First-principles data

1. a-Ta$_2$O$_5$ between two TiN(001) contacts, Ti atom (bonded to 6 N at 2.10 to 2.14 Å; 4.2 Å into the electrode from the electrode's outer plane) in a stack: r²SCAN (remark: one small model of the interface) q$_{Bader}$(Ti) in the ground state 1.82 e
2. N at the Σ7 (321)[-111] symmetric tilt grain boundary in fcc Rh, 1.23 solute atoms per nm²: RPBE (remark: the same calculation in r2SCAN missed its lab check) segregation energy at the most stable site, relative to the most stable site in bulk Rh (negative = bound) -0.85 eV
3. gas-phase reaction Cu(allyl)2 → Cu(allyl) + allyl: PBE0-D3(BJ) shortest Cu-C bond length to the leaving ligand in the reactant 2.025 angstrom, maximum Cu-C distance to the leaving ligand in the reactant 2.361 angstrom, summed Wiberg-Mayer bond order to the departing ligand 0.70, q$_{Bader}$(LG), reactant (LG = leaving group) -0.30 e, ΔE$_{elec}$ for dissociation into unrelaxed fragments 232 kJ/mol
4. In-Ga-Zn oxide (amorphous, 2:1:3 metal atomic ratio), O vacancy (charge +1; the missing O was bonded to 1 Ga and 3 Zn; nearest metals Ga at 1.8 Å, Zn at 1.9 Å, Zn at 2.4 Å, Zn at 2.4 Å and Zn at 3.3 Å): LAK on r2SCAN geometries (remark: not checked against measurements; a learned potential made the glass; it may ionize in a larger cell; this form is never the stable one in HSE06) standard deviation of the complete electron paramagnetic resonance line shape from hyperfine coupling to indium, gallium and hydrogen nuclei 39.1 mT, rms width of the whole ESR spectrum from In, Ga and H hyperfine coupling with the dominant nucleus omitted 11.2 mT, PR_spin (fraction of cell, ≈160 atoms) 0.065